Calculated properties

Cu2CdSiO3Se in Cm was studied in r2SCAN+rVV10 (remark: doubtful: it includes the strain energy of another functional's geometry), where its enthalpy of formation equals -1.27 eV/atom.

InAlS3 in R3c was studied in SCAN (remark: doubtful: it includes the strain energy of another functional's geometry), where its enthalpy of formation equals -0.98 eV/atom.

intermetallic BaCdAu₂Zn in F222 was studied in BEEF-vdW, where its enthalpy of formation equals -0.51 eV/atom.

Within PET-OMAD-S (machine-learned potential), ordered Cs₁.₅Rb₀.₅CuAs in Pm is found to have an enthalpy of formation of -0.30 eV/atom.

BeZn₂S₃ (beryllium zinc sulfide) in Imm2 was studied in TM (remark: doubtful: the cell isn't fully relaxed), where its enthalpy of formation equals -0.87 eV/atom.

Ca₂CdS₃ (calcium cadmium sulfide) in Immm was studied in PBEsol, where its enthalpy of formation equals -1.42 eV/atom.

Within rev-vdW-DF2, LuSc2AlN4 in R3m (remark: doubtful: it includes the strain energy of another functional's geometry) is found to have an enthalpy of formation of -1.90 eV/atom.

Within r2SCAN, Ga₃AlNSb₃ in Pm is found to have an enthalpy of formation of -0.10 eV/atom.

Within WC, Nb₃CoAl₃Si₂ (niobium cobalt aluminum silicide) in P-62m is found to have an enthalpy of formation of -0.53 eV/atom.

Within PBEsol, ordered SnS₀.₄Se₀.₆ in Immm is found to have an enthalpy of formation of -0.45 eV/atom.

Within LDA, Ba₂CrNbS₄O₂ in I4/mmm (remark: not the ground state; doubtful: it includes the strain energy of another functional's geometry) is found to have an enthalpy of formation of -2.03 eV/atom.

Within MACE-MPA-0 (machine-learned potential), Hf4V2CN in P-3m1 is found to have an enthalpy of formation of -0.52 eV/atom.

Within PET-MAD-S 1.6+D3(BJ) (machine-learned potential), Ra₂SrSeS₂ in C2/c is found to have an enthalpy of formation of -2.34 eV/atom.

Within PBEsol, intermetallic PtCu₂ in C2/m is found to have an enthalpy of formation of -0.12 eV/atom.

HfSeH₂ in R3m was studied in vdW-DF-cx, where its enthalpy of formation equals -0.89 eV/atom.

Within RPA@r2SCAN, CdInSbTe in R3m is found to have an enthalpy of formation of -0.32 eV/atom.

Mg2HgTe3 in Cc was studied in LAK (remark: doubtful: it includes the strain energy of another functional's geometry), where its enthalpy of formation equals -0.64 eV/atom.

TiW2 in P-3m1 was studied in PBEsol, where its enthalpy of formation equals -0.08 eV/atom.

Mg₂BeZnSe₄ (magnesium beryllium zinc selenide) in I-42m was studied in LDA, where its enthalpy of formation equals -0.95 eV/atom.

Sn₃S₂Se₂Te₂ in P3m1 was studied in LDA, where its enthalpy of formation equals -0.26 eV/atom.

Within r2SCAN, ordered Y₂In₁.₅Ga₀.₅Se in Pm is found to have an enthalpy of formation of -1.14 eV/atom.

Within PBEsol, ScInF₄ (scandium indium fluoride) in C2/c is found to have an enthalpy of formation of -3.18 eV/atom.

Within TM, KBC in P6₃/mmc (remark: doubtful: it includes the strain energy of another functional's geometry) is found to have an enthalpy of formation of 0.18 eV/atom.

Within PBEsol, ordered CdCuS₁.₇₅Se₀.₂₅ in P3m1 is found to have an enthalpy of formation of -0.33 eV/atom.